With DFT (r2SCAN), we obtain for Cr4Ge2CN (space group P-3m1, No. 164) a shear modulus of 85.2 GPa, a Young's modulus of 217 GPa, a Poisson ratio of 0.27, a density of 6.68 g/cm³, a hydrostatic bulk modulus of 157 GPa and a universal anisotropy index of 0.26.